First-principles data

crystal & space group & method & volume [Å³ per atom] \\
\hline
Sc2MgN & P63/mmc & DFT-r2SCAN & 17.8 \\
MgZnTeSe & P3m1 & DFT-HSE06 & 27.9 \\
FeVTe2 & P3m1 & r2SCAN+rVV10 & 25.9 \\
Ga12Al3BiP16 & I-43m & r2SCANh & 20.9 \\